DFT results

crystal & space group & functional & ΔHf [eV atom⁻¹] \\
\hline
Al₅PtTi₂La & I4mm, #107 & r²SCAN & -0.7 \\